| Formula | System | Method | Energy of mixing from TiSnS4 and TiSnSe4 as such sheets [meV/atom] |
|---|---|---|---|
| SSe3SnTi | sheet | PET-MAD-S 1.6 (machine-learned potential) | -2.123 |